Computed values

[PBEsol] Cr1 Cu7 [No. 225], Li dopant on a Cu site (LiCu) (next to 2 Cr and 10 Cu), 1 in 28: electronic DOS in a window of about ±0.4 eV centered on the Fermi energy = 0.388 states/eV per atom, degree of spin polarisation around EF = 0.31 %, net magnetic moment of the simulation cell (spin only) = 15.93 μ_B, maximum local spin moment = 3.276 μ_B
[revTPSS] Mg5 Y1 [No. 155]: electronic DOS in a window of about ±0.4 eV centered on the Fermi energy = 0.626 states/eV per atom
[LDA] Cr2 Ga1 Se4 [No. 227], neutral native Se interstitial (Se_i), 28-atom cell: electronic DOS in a window of about ±0.4 eV centered on the Fermi energy = 0.320 states/eV per atom, degree of spin polarisation around EF = 15.39 %, net magnetic moment of the simulation cell (spin only) = 24.49 μ_B, maximum local spin moment = 3.382 μ_B
[HSE06] HfZr2Ti4N7 [R3m], O substituting for N (site 4 of 7), 14.3% O: electronic DOS in a window of about ±0.4 eV centered on the Fermi energy = 0.326 states/eV per atom
[HSE06] TiVO3 [P1] (remark: not the ground state): electronic DOS in a window of about ±0.4 eV centered on the Fermi energy = 0.023 states/eV per atom, degree of spin polarisation around EF = -21.36 %, maximum local spin moment = 1.934 μ_B
[PBEsol] Ni1 Si3 Sr1 [No. 107]: electronic DOS in a window of about ±0.4 eV centered on the Fermi energy = 0.317 states/eV per atom
[r2SCAN+rVV10] Mg3 Pd2 Ru1 Sn3 [No. 189]: electronic DOS in a window of about ±0.4 eV centered on the Fermi energy = 0.401 states/eV per atom
[GAM] B1 Pd6 Y2 [No. 123], neutral vacancy on the Pd sublattice (VPd) (12-fold site), 36-atom cell: electronic DOS in a window of about ±0.4 eV centered on the Fermi energy = 0.383 states/eV per atom
[PBEsol] Cr2 W1 [No. 227], neutral vacancy on the W sublattice (VW), 24-atom cell: electronic DOS in a window of about ±0.4 eV centered on the Fermi energy = 1.069 states/eV per atom
[PBEsol] YB6 [Pm-3m], Ba substituting for Y, 1 in 4: electronic DOS in a window of about ±0.4 eV centered on the Fermi energy = 0.114 states/eV per atom
[mBEEF] Cu1 Hf1 Mg1 Ni1 [No. 216], Mn dopant on a Cu site (MnCu), 1 in 8: electronic DOS in a window of about ±0.4 eV centered on the Fermi energy = 0.640 states/eV per atom
[r2SCAN-L] Ga6 Hf1 Pt1 [No. 166]: electronic DOS in a window of about ±0.4 eV centered on the Fermi energy = 0.304 states/eV per atom
[mBEEF] Ta3Cr2Mn [Cmmm]: electronic DOS in a window of about ±0.4 eV centered on the Fermi energy = 0.822 states/eV per atom
[optB88-vdW] Zn3 Zr1 [No. 221]: electronic DOS in a window of about ±0.4 eV centered on the Fermi energy = 0.660 states/eV per atom
[PBEsol] D019 WIr3: electronic DOS in a window of about ±0.4 eV centered on the Fermi energy = 0.550 states/eV per atom
[HSE06] Al4 Ga1 Rh1 Sc1 [No. 123], In dopant on an Al site (InAl), 1 in 16: electronic DOS in a window of about ±0.4 eV centered on the Fermi energy = 0.232 states/eV per atom
[MS-B86bl] Ta2NbW4 [Cm]: electronic DOS in a window of about ±0.4 eV centered on the Fermi energy = 0.650 states/eV per atom
[LDA] Mg1 S3 Y2 [No. 164], neutral native Y interstitial (Y_i), 24-atom cell: electronic DOS in a window of about ±0.4 eV centered on the Fermi energy = 0.396 states/eV per atom
[LDA] As3 P3 Sr2 [No. 8]: electronic DOS in a window of about ±0.4 eV centered on the Fermi energy = 0.120 states/eV per atom, mixing energy relative to SrP3 and SrAs3 in the C2/m structure = 32.88 meV atom⁻¹
[HSE06] D019 Fe3Ge [No. 194], Ni dopant on a Ge site (NiGe), 1 in 6: electronic DOS in a window of about ±0.4 eV centered on the Fermi energy = 0.346 states/eV per atom, degree of spin polarisation around EF = -39.61 %, net magnetic moment of the simulation cell (spin only) = 54.38 μ_B, maximum local spin moment = 3.144 μ_B
[HSE06] In2 Mg6 Rh1 [No. 157], Cd dopant on an In site (CdIn), 1 in 12 (remark: doubtful): electronic DOS in a window of about ±0.4 eV centered on the Fermi energy = 0.318 states/eV per atom
[WC] L12 Pt3Ag: electronic DOS in a window of about ±0.4 eV centered on the Fermi energy = 0.899 states/eV per atom
[r2SCAN] Si1 Ti2 Zn5 [No. 55]: electronic DOS in a window of about ±0.4 eV centered on the Fermi energy = 0.366 states/eV per atom, G_VRH = 78.89 GPa, Young's modulus (Voigt–Reuss–Hill average) = 194.3 GPa, Voigt-Reuss-Hill Poisson ratio ν_VRH = 0.231, longitudinal sound velocity vl (polycrystalline) = 5.867 km s⁻¹, polycrystalline transverse sound velocity = 3.469 km s⁻¹
[rev-vdW-DF2] Ba1 Bi3 [No. 221], Si dopant on a Bi site (SiBi), 1 in 24 (remark: doubtful): electronic DOS in a window of about ±0.4 eV centered on the Fermi energy = 0.559 states/eV per atom
[rev-vdW-DF2] As3 Si1 Ti2 [No. 115]: electronic DOS in a window of about ±0.4 eV centered on the Fermi energy = 0.342 states/eV per atom
[PBEsol] Si1 Sn1 [No. 10], neutral Si antisite on the Sn site (SiSn) (next to 4 Sn), 24-atom cell: electronic DOS in a window of about ±0.4 eV centered on the Fermi energy = 0.142 states/eV per atom
[BEEF-vdW] Ag4 Ca3 Sr1 [No. 25], Pb dopant on an Ag site (PbAg) (next to 2 Ag, 6 Ca and 1 Sr), 1 in 16: electronic DOS in a window of about ±0.4 eV centered on the Fermi energy = 0.570 states/eV per atom
[r2SCAN+SOC] Ca5Ag [C2/m], neutral Ca vacancy (12-fold site), 36-atom cell: electronic DOS in a window of about ±0.4 eV centered on the Fermi energy = 1.006 states/eV per atom
[HISS] Ag1 Pd2 Y5 [No. 69], neutral vacancy on the Y sublattice (VY) (3-fold site), 32-atom cell: electronic DOS in a window of about ±0.4 eV centered on the Fermi energy = 0.802 states/eV per atom
[r2SCAN] Pt5Cu3 [P1], Zn substituting for Pt (site 4 of 5), 1 in 15: electronic DOS in a window of about ±0.4 eV centered on the Fermi energy = 0.742 states/eV per atom
[SOGGA] HfNbSn2S8, neutral Hf-on-Sn antisite (site 1 of 2) in a sheet, 36-atom cell: electronic DOS in a window of about ±0.4 eV centered on the Fermi energy = 0.267 states/eV per atom
[PBEsol] Ba1 Pd1 Si3 [No. 107], Sb dopant on a Si site (SbSi) (5-fold site), 1 in 15: electronic DOS in a window of about ±0.4 eV centered on the Fermi energy = 0.327 states/eV per atom